With PET-OMAD-S (machine-learned potential), we obtain for W incorporated on the Ta sublattice in Ta2Nb4Si5 in C2/c, no. 15 (1 in 8) a substitution energy of 0.52 eV.
Calculations on In incorporated on the Ge sublattice in Sc4Ge3 in I-43d, no. 220 (1 in 12) with DFT-LDA yield a substitution energy of 1.51 eV.
Calculations on Ga incorporated on the Zn sublattice in YPdZn in P31m, no. 157 (1 in 9) with DFT (PBEsol) yield a substitution energy of -0.55 eV.
Calculations on Mg substituting for In (site 2 of 4) in In7P5As2 in I-4m2 (1 in 14) with PET-OMAD-S (machine-learned potential) yield a substitution energy of 0.03 eV.
Calculations on Ga substituting for Rh in CrRh3 in Pm-3m (1 in 24) with DFT (PBEsol) yield a substitution energy of -0.64 eV.
With PET-OMat-S (machine-learned potential), we obtain for Bi incorporated on the Pt sublattice in FeSi-type PtAl (1 in 16) a substitution energy of 4.47 eV.
Calculations on Ga incorporated on the In sublattice in WPt6In in P4/mmm, no. 123 (1 in 4) with SevenNet-l3i5 (machine-learned potential) yield a substitution energy of -0.06 eV.
Calculations on Te substituting for Cl in Ba3SiCl2 in Immm (1 in 10) with r2SCAN+D3(BJ)+SOC (remark: doubtful: it includes the strain energy of another functional's geometry) yield a substitution energy of 1.06 eV.
With HSE06 hybrid DFT, we obtain for Cl incorporated on the S sublattice (site 1 of 3) in Y3CuSiS7 in P63, no. 173 (1 in 28) (remark: doubtful: it includes the strain energy of another functional's geometry) a substitution energy of 1.45 eV.
Calculations on Sb incorporated on the Nb sublattice (site 5 of 5) in Nb5CrCN5 in Pm, no. 6 (1 in 10) with DFT (PBEsol) (remark: not the ground state) yield a substitution energy of 5.71 eV.
With r2SCAN meta-GGA, we obtain for Ir incorporated on the Pt sublattice in PtPd3 in P-6m2, no. 187 (1 in 9) a substitution energy of 0.43 eV.
With HSE06 hybrid DFT, we obtain for Re incorporated on the Ru sublattice in FeSi-type RuSi in P213, no. 198 (1 in 16) (remark: doubtful: it includes the strain energy of another functional's geometry) a substitution energy of 1.31 eV.
With PET-OMat-S (machine-learned potential), we obtain for Pb incorporated on the Sn sublattice in kesterite BeCu2SnSe4 (1 in 4) a substitution energy of 0.54 eV.
With r2SCAN+rVV10, we obtain for As incorporated on the N sublattice (site 2 of 2) in orthorhombic ZnSiN2 in Pna21, no. 33 (1 in 16) a substitution energy of 4.26 eV.
Calculations on Co substituting for Rh in CaYRh4Ge4 in Cmmm (1 in 12) with r2SCAN+rVV10 yield a substitution energy of 1.14 eV.
With DFT (PBEsol), we obtain for S substituting for Se (3-fold site) in a sheet of As2Se3 (1 in 27) a substitution energy of 0.04 eV.
With PET-OMat-S (machine-learned potential), we obtain for As substituting for V in V3Co in Pm-3n (1 in 24) a substitution energy of -0.22 eV.
With r2SCAN+rVV10, we obtain for Si incorporated on the In sublattice (site 1 of 8) in ordered InP0.5As0.5 in Cm, no. 8 (1 in 16) (remark: doubtful: it includes the strain energy of another functional's geometry) a substitution energy of 1.38 eV.
Calculations on P incorporated on the S sublattice (next to 2 Nb and 1 W) in a sheet of NbWS2Te2 (1 in 12) with DFT (PBEsol) (remark: doubtful: the cells may differ in a second way, such as a distortion that only some of them made, so their differences needn't come from the stated change) yield a substitution energy of 1.65 eV.
Calculations on C incorporated on the Ge sublattice (next to 2 Ge and 2 Si) in Sn3Ge4Si5 in Pm, no. 6 (1 in 8) with r2SCAN meta-GGA yield a substitution energy of 2.95 eV.
Calculations on S incorporated on the N sublattice (site 2 of 5) in ordered Hf0.6Zr0.2Ti0.2N in R3m, no. 160 (1 in 20) with r2SCAN+rVV10+SOC (remark: doubtful: it includes the strain energy of another functional's geometry) yield a substitution energy of 3.08 eV.
Calculations on Al incorporated on the Ge sublattice (site 2 of 2) in ordered GeSb2S1.5Te2.5 in Cm, no. 8 (1 in 6) with DFT-LDA (remark: doubtful: it includes the strain energy of another functional's geometry) yield a substitution energy of -0.38 eV.
Calculations on Y incorporated on the Pu sublattice in PuBi in Fm-3m, no. 225 (1 in 16) with PET-OMat-S (machine-learned potential) yield a substitution energy of -0.97 eV.
Calculations on Sn incorporated on the In sublattice in Ni2Au2In in C2/c, no. 15 (1 in 6) with vdW-DF2 (remark: doubtful: it includes the strain energy of another functional's geometry) yield a substitution energy of 0.16 eV.
With r2SCAN meta-GGA, we obtain for Mg incorporated on the Sn sublattice in La3Sn4Bi in I4/mcm, no. 140 (1 in 16) a substitution energy of 0.23 eV.
With PET-OMat-S (machine-learned potential), we obtain for K incorporated on the Ca sublattice in CaScAuSe3 in P21/m, no. 11 (1 in 4) a substitution energy of 1.76 eV.
With r2SCAN meta-GGA, we obtain for Cr incorporated on the Ta sublattice in α-Ta2C in P-3m1, no. 164 (1 in 18) a substitution energy of 1.94 eV.
Calculations on Au incorporated on the Ag sublattice in CaMgAgGa in F-43m, no. 216 (1 in 8) with PET-OMat-S (machine-learned potential) yield a substitution energy of -0.80 eV.
With rMS-RPBEl, we obtain for Cd incorporated on the Pd sublattice in B2 ScPd (1 in 16) (remark: doubtful: it includes the strain energy of another functional's geometry) a substitution energy of 1.35 eV.
With DFT (PBEsol), we obtain for Sn substituting for Sb (site 6 of 8) in In2Ga3Al3Sb8 in P1 (1 in 16) a substitution energy of 0.53 eV.
With DFT-LDA, we obtain for S incorporated on the P sublattice (next to 4 Al) in ordered Ga0.5Al0.5P0.5Sb0.5 in P-4m2, no. 115 (1 in 8) a substitution energy of -0.12 eV.
Calculations on Sn incorporated on the Mg sublattice (next to 6 Mg and 8 Sc) in Mg5Sc6Al in Cmmm, no. 65 (1 in 15) with r2SCAN meta-GGA yield a substitution energy of -1.73 eV.